crystal & space group & system & functional & result \\
\hline
orthorhombic BiSeO$_{3}$Cl & P2$_{1}$2$_{1}$2$_{1}$ & - & r2SCANh & calculated widest gap near the Fermi level 4.807 eV; calculated gap between filled and empty levels 4.807 eV \\
orthorhombic Ti$_{2}$VTa$_{3}$Ge$_{3}$ & Amm2 & - & MACE-MPA-0 (machine-learned potential) & volume 15.8 Å³/atom \\
L10 PtMn & - & chromium dopant on a platinum site, 1 in 16 & HSEsol & density of states within about 0.4 eV of the Fermi level 0.284 states/eV per atom; spin polarisation near the Fermi level 3.23 %; net spin moment of the cell 4.393 μB; largest spin moment on one atom 4.239 μB \\
(100) tetragonal AgBGeO$_{4}$ surface & I$\bar{4}$ & 4.9 Å film & MACE-MPA-0+D3(BJ) (machine-learned potential) & surface energy 0.54 J/m2 \\